Computed values

[binary-encounter-Bethe (BEB) theory on Hartree-Fock orbitals with an ωB97M-V threshold] gaseous GaCl3(OMe2), name: trichloro(dimethyl ether)gallium (remark: this method missed its lab check): maximum total electron-impact ionization cross section = 18.2 Å²
[binary-encounter-Bethe (BEB) theory on G0W0 levels//ωB97X-D3(BJ)] gaseous HfCl4(NCMe), name: (acetonitrile)tetrachlorohafnium (remark: not checked against measurements): maximum total electron-impact ionization cross section = 24.5 Å², electron energy at the peak of the ionisation cross section = 70 eV